Calculated properties

At the r2SCAN meta-GGA level, a pair made of a C-for-Si substitution and an O-for-N substitution in beta-Si3N4 (charge -2, C1 symmetry, atom: the defect's O, with 2 Si as neighbours) shows an on-site force constant (stiffest axis, with all other atoms held) of 63.4 eV/Å², an on-site force constant (middle axis, with all other atoms held) of 9.82 eV/Å² and an on-site force constant (softest axis, with all other atoms held) of 5.51 eV/Å². At the r2SCAN meta-GGA level, a pair made of a F interstitial defect and a H interstitial defect in monoclinic HfO2 (charge +1, C1 symmetry, atom: the defect's H, with 1 O and 1 Hf as neighbours) shows an on-site force constant (stiffest axis, with all other atoms held) of 44.4 eV/Å², an on-site force constant (middle axis, with all other atoms held) of 2.79 eV/Å², an on-site force constant (softest axis, with all other atoms held) of 2.41 eV/Å² and a harmonic zero-point energy with H less that with D of 91 meV. According to r2SCAN meta-GGA, a pair made of substitutional Zn and a F interstitial defect in diamond cubic Si (charge 0, Cs symmetry, atom: the defect's F, with 1 Si and 1 Zn as neighbours) has an on-site force constant (stiffest axis, with all other atoms held) of 28.0 eV/Å², an on-site force constant (middle axis, with all other atoms held) of 1.84 eV/Å² and an on-site force constant (softest axis, with all other atoms held) of 0.99 eV/Å². According to r2SCAN meta-GGA, a pair made of a vanadium-for-Si substitution and interstitial C in 4H-SiC (P63mc) (4H polytype, charge -1, C3v symmetry, atom: the defect's C, with 1 C and 1 V as neighbours) has an on-site force constant (stiffest axis, with all other atoms held) of 81.9 eV/Å², an on-site force constant (middle axis, with all other atoms held) of 8.85 eV/Å² and an on-site force constant (softest axis, with all other atoms held) of 8.73 eV/Å².